Computed values

When SnO2 (P42/mnm) is measured, the electron mass is 0.3 m_e (density-of-states). SnO₂ (Fd-3m) was studied in r²SCAN, where its electron effective mass m* equals 0.28 m0.

Experimentally, SiC (P63mc) has an electron mass of 0.36 m_e (4H, 300 K). 4H-SiC (P63mc) was studied in revPBE, where its electron effective mass m* equals 0.35 m0.

WSe3 (P-421m) was studied in GGA-PBE, where its electron effective mass m* equals 2.53 m0.

Within GGA-PBEsol, HfSnO₄ (Pmc2₁) (cell parameters taken from HfTiO₄) is found to have an electron effective mass m* of 0.59 m0.

NaBiO₂ (C2/c) (-1.5% [001] uniaxial strain) was studied in PBE+D4, where its electron effective mass m* equals 0.36 m0.

Within PW91, Y3Sc2GaN6 (P3m1) (+1.6% biaxial strain in the (11-20) plane) is found to have an electron effective mass m* of 0.24 m0.

Within DFT-LDA, BaPbZr₂O₆ (P4/mmm) (-3% [110] uniaxial strain) is found to have an electron effective mass m* of 0.46 m0.

InGa3Se3S (P3m1) (+2% biaxial strain in the (0001) plane) was studied in r²SCAN+D3(BJ), where its electron effective mass m* equals 0.15 m0.

Within GGA-PBE, KCu₂NbSe₄ (Ama2) ((001) in-plane biaxial strain of -0.8%) (remark: doubtful) is found to have an electron effective mass m* of 1.43 m0.

Within r²SCAN, HfGeSi₂O₈ (Immm) is found to have an electron effective mass m* of 0.39 m0.

Within LAK, Tl6SiGeF14 (Cmmm) (at 1.5 GPa) is found to have an electron effective mass m* of 0.49 m0.

Within GGA-PBE, KLuZr₂O₆ (Pmm2) is found to have an electron effective mass m* of 0.49 m0.